harmonic transition-state theory on rev-vdW-DF2 predicts that the reaction CH3CH2CH3* → CH3CH2CH2* + H* on Si-terminated tetragonal MoSi2(112) (remark: this method missed its lab check on barriers) has a log10 of the forward rate constant in s⁻¹ at 200 °C of -1.9, a log10 of the forward rate constant in s⁻¹ at 300 °C of 0.5, a log10 of the forward rate constant in s⁻¹ at 400 °C of 2.2, a base-10 logarithm of the per-site reverse rate constant in s⁻¹ at 300 °C and unit coverages of -5.2 and a log10 of the reaction probability per incident gas molecule at 300 °C of -12.0.
harmonic transition-state theory on rev-vdW-DF2 gives MoO2Cl2* → MoOCl2* + O* on Mo(110) with 10.7 × 10¹⁴ O atoms/cm² present beforehand (periodic surface cell of 1.12 square nanometres) (remark: this method missed its lab check on clean surfaces' barriers; the layer rearranges into a higher form than its reference, and a lower one may exist; an adsorbed state may be short-lived; it may split as it lands; the layer has a lower arrangement that the search missed; the barrier may be far too high, as the path may not begin at the reactant's lowest pose; may be too fast, as any rise to the separated fragments isn't counted) a log10 of the forward rate constant in s⁻¹ at 200 °C of 5.7, a log10 of the forward rate constant in s⁻¹ at 300 °C of 6.9 and a log10 of the forward rate constant in s⁻¹ at 400 °C of 7.7.
harmonic transition-state theory on optB88-vdW//rev-vdW-DF2 gives the surface reaction CH3C(a) → CH2C(a) + H(a) on the N termination of ε-TaN(10-11) (remark: the same calculation in rev-vdW-DF2 missed its lab check on barriers; the barrier may be too low, as DFT didn't follow the whole path; the saddle is mainly another motion than the bond's breaking) a log10 of the forward rate constant in s⁻¹ at 200 °C of 5.4, a log10 of the forward rate constant in s⁻¹ at 300 °C of 6.6, a log10 of the forward rate constant in s⁻¹ at 400 °C of 7.5 and a base-10 logarithm of the per-site reverse rate constant in s⁻¹ at 300 °C and unit coverages of 3.0.
harmonic transition-state theory on r²SCAN+rVV10//rev-vdW-DF2 gives the reaction Rh(Cp)* → Rh* + (Cp)* on Rh(211) (remark: the same calculation in rev-vdW-DF2 missed its lab check on barriers; the slab's lower magnetic state isn't used) a log10 of the forward rate constant in s⁻¹ at 200 °C of 7.9, a log10 of the forward rate constant in s⁻¹ at 300 °C of 8.7, a log10 of the forward rate constant in s⁻¹ at 400 °C of 9.3 and a base-10 logarithm of the per-site reverse rate constant in s⁻¹ at 300 °C and unit coverages of 9.8.